DFT results

CsRbCaCl4 (I4mm), -2.4% biaxial strain in the (001) plane by DFT (r2SCAN) => lattice parameter a 5.224 Å, lattice constant c 17.15 Å, ρ_calc 2.841 g/cm^3, nearest-neighbor distance averaged over all atoms 2.864 Å, distance from rubidium to the closest atom in its first coordination shell 3.352 Å, maximum distance from Rb to its first-shell neighbors 3.704 Å
orthorhombic BaCa2Zn2 intermetallic (Cmmm) by DFT (r2SCAN) => lattice parameter a 4.484 Å, unit-cell parameter b 16.74 Å, lattice constant c 4.471 Å, ρ_calc 3.446 g/cm^3, nearest-neighbor distance averaged over all atoms 2.982 Å
monoclinic Ti2Mo2C3 (titanium molybdenum carbide) (C2/m), biaxially strained by +0.75% in the (001) plane by DFT (r2SCAN) => lattice parameter a 10.14 Å, unit-cell parameter b 3.069 Å, lattice constant c 5.257 Å, ρ_calc 6.709 g/cm^3, nearest-neighbor distance averaged over all atoms 2.096 Å, distance from molybdenum to the closest atom in its first coordination shell 2.098 Å
In3Ga2AlSb6 (Pmm2) by DFT (r2SCAN) => lattice parameter a 4.494 Å, unit-cell parameter b 4.495 Å, lattice constant c 19.02 Å, ρ_calc 5.367 g/cm^3, nearest-neighbor distance averaged over all atoms 2.729 Å